We ran PET-OMat-S+D3(BJ) (machine-learned potential) on a sheet of rhombohedral SbI3 in R-3, No. 148 (1-layer-thick film) and found that its cleaving energy is 0.21 J/m². When a sheet of orthorhombic HgSO4 in Pmn21, No. 31 (N = 2 layers) is calculated with r²SCAN+rVV10, the cleaving energy is 0.85 J/m². When a sheet of orthorhombic CdSn5O6 in Pmm2, No. 25 (N = 2 layers) is calculated with rVV10, the cleaving energy is 0.58 J/m². We ran rev-vdW-DF2 on a sheet of monoclinic SnGeSSe in Pm, No. 6 (1-layer-thick film) and found that its cleaving energy is 0.56 J/m². When a sheet of rhombohedral InSbSTe2 in R3m, No. 160 (N = 3 layers) is calculated with PBE+D3(BJ) (remark: doubtful), the cleaving energy is 0.37 J/m². When a sheet of monoclinic ordered WS1.5Se0.5 in Cm, No. 8 (N = 3 layers) is calculated with MACE-MPA-0+D3(BJ) (machine-learned potential), the cleaving energy is 0.53 J/m². When a sheet of WMoS4 in Cm (2 layers) is calculated with PBE+D3(BJ), the cleaving energy is 0.56 J/m². We ran SevenNet-0+D3(BJ) (machine-learned potential) on a sheet of monoclinic Hf2ZrS2Se4 in Cm, No. 8 (1-layer-thick film) and found that its cleaving energy is 0.43 J/m². We ran MACE-MPA-0+D3(BJ) (machine-learned potential) on a sheet of orthorhombic ordered In0.5Ga0.5Se in Pmn21, No. 31 (1-layer-thick film) and found that its cleaving energy is 0.29 J/m². We ran LDA on a sheet of alpha-GeSe in Pnma, No. 62 (N = 3 layers) and found that its cleaving energy is 0.47 J/m². When a sheet of monoclinic AsP in C2, No. 5 (1-layer-thick film) is calculated with PBE+D3(BJ), the cleaving energy is 0.62 J/m². We ran PET-MAD-S 1.6+D3(BJ) (machine-learned potential) on a sheet of monoclinic ordered WS0.5Se1.5 in C2/m, No. 12 (1-layer-thick film) and found that its cleaving energy is 0.44 J/m².